crystal, space group, case, theory, remark, result
(010) SrZnSn2 surface, P2_1/m, 4.5 Å slab, WC, doubtful, D(E) averaged from about 0.2 eV below to about 0.2 eV above EF 0.725 states/eV per atom
SrMnNiAs2, I-4m2, -, GGA-PBEsol, -, D(E) averaged from about 0.2 eV below to about 0.2 eV above EF 0.603 states/eV per atom; electron spin polarization in an energy window around EF 37.71 %; polycrystalline shear modulus in the Voigt-Reuss-Hill approximation 29.55 GPa; Young's modulus (Voigt–Reuss–Hill average) 77.49 GPa; elastic stiffness constant C11 127.0 GPa; elastic stiffness constant C12 41.89 GPa
Ta2Ru3IrAl2, P4mm, -, r²SCAN, -, D(E) averaged from about 0.2 eV below to about 0.2 eV above EF 0.474 states/eV per atom
Ti3TaRu2, P4/mmm, -, r²SCAN, -, D(E) averaged from about 0.2 eV below to about 0.2 eV above EF 0.635 states/eV per atom
SrAuBi, F-43m, -, LDA, -, D(E) averaged from about 0.2 eV below to about 0.2 eV above EF 0.103 states/eV per atom
FeCoPd2, I4/mmm, -, HSE, -, D(E) averaged from about 0.2 eV below to about 0.2 eV above EF 0.298 states/eV per atom; electron spin polarization in an energy window around EF -39.06 %; highest spin magnetic moment among all atomic sites 3.576 Bohr magnetons
(100) Y2RhAl4Ge2 surface, I4/mmm, 8.3 Å slab, r²SCAN+SOC, -, D(E) averaged from about 0.2 eV below to about 0.2 eV above EF 0.466 states/eV per atom
(100) Ta5Pt surface, C2/m, 14.4 Å slab, r²SCAN+SOC, -, D(E) averaged from about 0.2 eV below to about 0.2 eV above EF 0.920 states/eV per atom
(110) Sc3CoZn2 surface, P4/mmm, 9.0 Å slab, LDA, -, D(E) averaged from about 0.2 eV below to about 0.2 eV above EF 0.816 states/eV per atom; highest spin magnetic moment among all atomic sites 0.000 Bohr magnetons
Ba2Y2Bi2S, I4/mmm, -, rev-vdW-DF2, -, D(E) averaged from about 0.2 eV below to about 0.2 eV above EF 1.074 states/eV per atom
(10-10) AuIn surface, P6_3/mmc, 14.9 Å slab, GGA-PBEsol, doubtful, D(E) averaged from about 0.2 eV below to about 0.2 eV above EF 0.420 states/eV per atom
(110) TiV5 surface, C2/m, 7.3 Å slab, GGA-PBEsol, -, D(E) averaged from about 0.2 eV below to about 0.2 eV above EF 1.310 states/eV per atom